Computed values

monoclinic AgBO2 (space group Cc) by r²SCAN => volume 14.3 Å³ per atom
trigonal Ga2AlN2As (space group P3m1), same cell size and shape as Ga2AlN2P by GGA-PBEsol (remark: without LO-TO splitting) => highest zone-center phonon 715 cm⁻¹